Calculated properties

When unstrained Gd2O3 (Ia-3) is measured, the refractive index is 1.82 (at 5000 nm).
Task: estimate the HSE06+BSE result for hexagonal gadolinium oxide (space group P-3m1, no. 164) ((10-10) biaxial strain, ε = +1%) (remark: doubtful: the k-points may have missed a band edge, or a crossing of bands).
Answer: lowest bright exciton energy 5.279 eV and refractive index at 589 nm including excitonic effects 2.093

Task: estimate the HSE06+BSE result for CB4Cl6O (space group R3m) (at 2 GPa) (remark: doubtful: the result may have an error that comes from the set-up or the analysis).
Answer: lowest bright exciton energy 3.516 eV